DFT results

Compound & System & Theory & Remark & Energy as a hydroxyl beside two trapped electrons less that as a hydride (charge -1) [eV] \\
\hline
H_i defect in amorphous In-Sn-Zn oxide, cation ratio In:Sn:Zn = 4:1:1 & averaged over sites & r2SCAN & a learned potential made the glass; not checked against measurements; some of its traps are shallow in r2SCAN, and may ionise in a larger cell & -0.52 \\
interstitial hydrogen in amorphous In2O3 & averaged over sites & HISS & a learned potential made the glass; not checked against measurements; some of its traps are shallow in r2SCAN, and may ionise in a larger cell & -0.43 \\
H_i defect in amorphous In-Ti oxide, cation ratio In:Ti = 5:1 & averaged over sites & DD-PBE0 & a learned potential made the glass; not checked against measurements; some of its traps are shallow in r2SCAN, and may ionise in a larger cell & -0.65 \\
H_i defect in amorphous In-Ta oxide, cation ratio In:Ta = 5:1 & averaged over sites & r2SCAN & a learned potential made the glass; not checked against measurements; some of its traps are shallow in r2SCAN, and may ionise in a larger cell & -0.59 \\